According to DFT-PBEsol, the (100) surface of intermetallic Hf6MoAl [#139] (9.0 Å thin film) has a surface energy of 1.88 J m-2.
At the HISS level, a substitutional Pt impurity at the Ta site in M-type gadolinium tantalate (substituted fraction x = 1/4) shows a computed largest Eg near the Fermi energy of 2.091 eV, a computed HOMO-LUMO gap of 2.054 eV, a total magnetic moment per cell of 29 μ_B and a highest spin moment of any atom of 6.940 μ_B.
According to DFT-PBEsol, the (010) surface of intermetallic CeRuSn [#12] (4.8 Å thin film) has a surface energy of 1.22 J m-2.
According to DFT-PBEsol, the (010) surface of titanium cobalt silicide (TiCoSi) [#11] (3.6 Å thin film) has a surface energy of 2.60 J m-2.
At the DFT-PBEsol level, a film, in (110) orientation, of titanium cobalt silicide (TiCo2Si) (thickness ≈ 8 Å, Rh substituted for the outermost Co) shows a vacuum work function of 4.42 eV.
At the PET-OMat-S (machine-learned potential) level, SrRh2SiGe [#129] (remark: without LO-TO splitting) shows a highest optical phonon frequency at Γ of 343 1/cm.
At the rev-vdW-DF2 level, the (110) surface of intermetallic YScIrNi [#216] (11.6 Å thin film) shows a vacuum work function of 3.72 eV.
At the DFT-HSE06 level, the (100) surface of Sb4SeTe5 [#44] (4.3 Å thin film) shows a computed VBM–CBM gap of 0.00 eV.
At the DFT-r2SCAN level, a neutral Ga antisite on the Sb site (site 1 of 2) in Ga2PSb [#1] (vs. pure elements, 32 atoms/cell) shows an E_f of 1.36 eV.
According to DFT-PBEsol, intermetallic Ta6Mo3W2Co [#71] has a longitudinal sound velocity vl (polycrystalline) of 5.004 km s⁻¹, a transverse wave speed cT in a polycrystalline solid of 2.598 km s⁻¹ and a θD^el of 343.5 K.
According to SCAN+rVV10, a substitutional Cl impurity at the Se site (next to 6 Pb) in lead tin selenide (PbSnSe2) [#166] (substituted fraction x = 1/16) (remark: doubtful: it includes the strain energy of another functional's geometry) has a substitutional energy of -0.34 eV.
According to DFT-r2SCAN, a neutral Ga interstitial in Zr6NiGa2 [P-62m] (27-atom cell) has a largest host-atom relaxation distance of 0.712 Å.